First-principles data

| formula | case | method | remark | ETS − E(site⁰) − E(NH3, gas) [eV] |
|---|---|---|---|---|
| O vacancy near the interface of SiO2 on a Si0.75Ge0.25(001) layer strained to the Si lattice | 0.9 Å into the Si0.75Ge0.25 from interface 1, total charge 0, reaction: among the atoms of Si-Si + NH3, a step that breaks N-H and forms Si-H | r²SCAN+rVV10 | one path at one site in one model; a more direct path may be much lower; not checked against measurements | -0.10 |